Formula & System & Method & Remark & E_TS − E_IS without zero-point energy [eV] \\
\hline
inward migration of atomic oxygen at the (100) surface of copper & weakest-bound of 3 O adatoms per supercell (5.1 atoms/nm²), from its preferred subsurface site in the top 2.15 Å to its preferred site 2.15 to 4.3 Å below the surface, others still adsorbed & RPBE on rescaled rev-vdW-DF2 geometries & not checked against measurements; not the effective barrier, as the route passes a lower minimum that would trap the atom & 0.76 \\
inward diffusion of B at the Sc-terminated ScSi(010) surface & axes c < a < b, 1.7 B atoms/nm², from its most stable site up to 2.15 Å deep to that 2.15 to 4.3 Å deep & BEEF-vdW on rescaled rev-vdW-DF2 geometries & not checked against measurements; run without spin, though it may be magnetic; metastable, as a structure with a displaced host atom lies over 1 eV lower; the saddle leads to a state with a displaced host atom; not the effective barrier, as the route passes a lower minimum that would trap the atom & 0.75 \\
inward migration of chlorine at the Co/Si-terminated (110) surface of CoSi2 & 1.2 Cl atoms/nm², from the lowest-energy site within 2.15 Å below the surface to the lowest-energy site at a depth of 2.15–4.3 Å & rev-vdW-DF2 & not checked against measurements; metastable, as a structure with a displaced host atom lies over 1 eV lower; a lower route may have been missed; the saddle leads to a state with a displaced host atom; not the effective barrier, as the route passes a lower minimum that would trap the atom & 0.01 \\
inward migration of oxygen at the Co/Si-terminated (100) surface of CoSi & weakest-bound of 8 O adatoms per supercell (10.3 atoms/nm²), from its preferred subsurface site in the top 2.15 Å to its preferred site 2.15 to 4.3 Å below the surface, others still adsorbed & RPBE on rescaled rev-vdW-DF2 geometries & not checked against measurements; not the effective barrier, as the route passes a lower minimum that would trap the atom & 2.43 \\
outward migration of F at the γ-TiAl(110) surface with Al termination & indices of the four-atom cell, the most weakly bound atom of an adsorbed layer of 10.2 F atoms/nm² (7 per cell), with the others left on the surface, from its most stable site up to 2.15 Å deep to that on the surface & rev-vdW-DF2 & not checked against measurements; metastable, as a structure with another adatom moved lies lower; a lower route may have been missed; not the effective barrier, as the route passes a lower minimum that would trap the atom & 0.07 \\
outward diffusive transport of H at the mixed Al–Rh termination of RhAl(110) & most weakly bound atom of a 10.6 atoms/nm² H adlayer (8 per cell), the rest remaining adsorbed, from its most stable site at a depth of 2.15–4.3 Å to its most stable subsurface site within 2.15 Å of the surface & BEEF-vdW on rescaled rev-vdW-DF2 geometries & not checked against measurements; not the effective barrier, as the route passes a lower minimum that would trap the atom & 0.15 \\
inward diffusion of O at the Pt(111) surface & the most weakly bound atom of an adsorbed layer of 14.8 O atoms/nm² (7 per cell), with the others left on the surface, from its most stable site on the surface to that up to 2.15 Å deep & BEEF-vdW on rescaled rev-vdW-DF2 geometries & not checked against measurements; metastable, as a structure with a displaced host atom lies over 1 eV lower; the saddle leads to a state with a displaced host atom; not the effective barrier, as the route passes a lower minimum that would trap the atom & 0.24 \\
diffusion of subsurface C toward the Si-terminated Mo3Si(110) surface & 1.5 C nm⁻², initial state: lowest-energy site 2.15–4.3 Å deep, final state: lowest-energy site ≤ 2.15 Å deep & rev-vdW-DF2 & not checked against measurements; not the effective barrier, as the route passes a lower minimum that would trap the atom & 0.34 \\
out-diffusion of F at the δ-Ni2Si(100) surface terminated by Ni & axis convention b < a < c, 5.7 F atoms per nm² (3 per cell), most weakly bound atom from the most stable site within the top 2.15 Å below the surface to the most stable surface site, other atoms of the layer left on the surface & r2SCAN+rVV10 on rescaled rev-vdW-DF2 geometries & not checked against measurements; the saddle leads to a state with another adatom moved; not the effective barrier, as the route passes a lower minimum that would trap the atom & 0.24 \\
migration of the S atom deeper into tetragonal WSi2 at its Si-terminated (112) surface & 1.2 S atoms/nm², from the lowest-energy site within 2.15 Å below the surface to the lowest-energy site at a depth of 2.15–4.3 Å & BEEF-vdW on rescaled rev-vdW-DF2 geometries & not checked against measurements; metastable, as a structure with a displaced host atom lies over 1 eV lower; a lower route may have been missed; the saddle leads to a state with a displaced host atom; not the effective barrier, as the route passes a lower minimum that would trap the atom & 2.24 \\
inward diffusion of F at the stepped Rh(211) surface & the most weakly bound atom of an adsorbed layer of 5.6 F atoms/nm² (4 per cell), with the others left on the surface, from its most stable site up to 2.15 Å deep to that 2.15 to 4.3 Å deep & r2SCAN+rVV10 on rescaled rev-vdW-DF2 geometries & not checked against measurements; the slab may have a lower magnetic state; metastable, as a structure with a displaced host atom lies lower; the saddle leads to a state with a displaced host atom; not the effective barrier, as the route passes a lower minimum that would trap the atom & 0.68 \\
inward migration of nitrogen at the Si/Ti-terminated (210) surface of TiSi & axes b < c < a, the most weakly bound atom of an adsorbed layer of 10.3 N atoms/nm² (10 per cell), with the others left on the surface, from its most stable site on the surface to that up to 2.15 Å deep & BEEF-vdW on rescaled rev-vdW-DF2 geometries & not checked against measurements; the layer reconstructs the surface, and other reconstructions may be lower; metastable, as a structure with one of the layer's atoms under the surface lies lower; not the effective barrier, as the route passes a lower minimum that would trap the atom & 1.80 \\
outward migration of Si at the FM Ni(100) surface & 1.8 Si atoms/nm², from the most stable site 2.15–4.3 Å below the surface to the most stable surface site & r2SCAN+rVV10 on rescaled rev-vdW-DF2 geometries & not checked against measurements; metastable, as a structure with a displaced host atom lies over 1 eV lower; the saddle leads to a state with a displaced host atom; not the effective barrier, as the route passes a lower minimum that would trap the atom & 0.15 \\
diffusion of subsurface Cl toward the Al-terminated Al3Ta(110) surface & 1.4 Cl atoms/nm², from the most stable site 2.15–5 Å below the surface to the most stable surface site & rev-vdW-DF2 & not checked against measurements; metastable, as a structure with a displaced host atom lies over 1 eV lower; the saddle leads to a state with a displaced host atom; not the effective barrier, as the route passes a lower minimum that would trap the atom & 0.10 \\
outward migration of chlorine at Mo(111) & 1.9 Cl atoms/nm², from the most stable site 2.15–4.3 Å below the surface to the most stable surface site & BEEF-vdW on rescaled rev-vdW-DF2 geometries & not checked against measurements; the saddle leads to a state with a displaced host atom; not the effective barrier, as the route passes a lower minimum that would trap the atom & 0.36 \\
penetration of atomic phosphorus into the silicon-terminated (10-12) surface of TaSi2 & 1.0 P atoms/nm², from the lowest-energy site within 2.15 Å below the surface to the lowest-energy site at a depth of 2.15–4.3 Å & rev-vdW-DF2 & not checked against measurements; a host atom moved far off its site; metastable, as a structure with a displaced host atom lies over 1 eV lower; a lower route may have been missed; the saddle leads to a state with a displaced host atom; not the effective barrier, as the route passes a lower minimum that would trap the atom & 1.29 \\
P out-diffusion at the stepped Ru(10-15) surface & 1.0 P atoms/nm², from the most stable site 2.15–4.3 Å below the surface to the most stable surface site & RPBE on rescaled rev-vdW-DF2 geometries & not checked against measurements; metastable, as a structure with a displaced host atom lies over 1 eV lower; a lower route may have been missed; not the effective barrier, as the route passes a lower minimum that would trap the atom & 0.02 \\
penetration of atomic nitrogen into the silicon-terminated (021) surface of ZrSi2 & axes c < a < b, 1.6 N atoms/nm², from its most stable site up to 2.58 Å deep to that 2.58 to 5.16 Å deep & BEEF-vdW on rescaled rev-vdW-DF2 geometries & not checked against measurements; a host atom moved far off its site; not the effective barrier, as the route passes a lower minimum that would trap the atom & 1.64 \\
diffusion of subsurface Cl toward the Si-terminated NbSi2(10-12) surface & Cl coverage 1.0 nm⁻², lowest-energy subsurface site (depth ≤ 2.15 Å) → lowest-energy adsorption site & RPBE on rescaled rev-vdW-DF2 geometries & not checked against measurements; a host atom moved far off its site; metastable, as a structure with a displaced host atom lies over 1 eV lower; a lower route may have been missed; not the effective barrier, as the route passes a lower minimum that would trap the atom & 0.12 \\
subsurface S migration toward the Si-terminated (112) surface of tetragonal-phase MoSi2 & S coverage 1.2 nm⁻², lowest-energy subsurface site (depth ≤ 2.15 Å) → lowest-energy adsorption site & RPBE on rescaled rev-vdW-DF2 geometries & not checked against measurements; metastable, as a structure with a displaced host atom lies over 1 eV lower; the saddle leads to a state with a displaced host atom; not the effective barrier, as the route passes a lower minimum that would trap the atom & 0.22 \\
diffusion of subsurface O toward the Al-terminated NiAl(100) surface & most weakly bound atom of a 10.6 atoms/nm² O adlayer (7 per cell), the rest remaining adsorbed, from its most stable site at a depth of 2.15–4.3 Å to its most stable subsurface site within 2.15 Å of the surface & rev-vdW-DF2 & not checked against measurements; the layer reconstructs the surface, and other reconstructions may be lower; a whole plane shifted sideways, so it may depend on the slab's size; metastable, as a structure with another adatom moved lies lower; the saddle leads to a state with a displaced host atom; not the effective barrier, as the route passes a lower minimum that would trap the atom & 0.02 \\